Simulation summary

* gallium nitride, H-vacancy pair (Hᵢ–Va_Ga), charge -1, spin 1/2, about C1 symmetry, nucleus: Ga with 4 N at 1.92 to 1.95 Å, 1.94 Å from the atom with the most spin: PBEsol on HSE06 geometries (remark: the isotropic part lacks core polarization) A_iso(⁶⁹Ga) -72.5 MHz, ⁶⁹Ga anisotropic hyperfine parameter b (A∥ = a + 2b) 3.11 MHz